DFT results

At the r2SCAN+rVV10 level, the (110) surface of Ca3SbN [Pm-3m] shows an ionization potential of 2.00 eV.